DFT results

According to r2SCAN with the coupling to phonons, V₅C₂ (C2/c) has a γ (r2SCAN) of 7.25 mJ/(mol K²).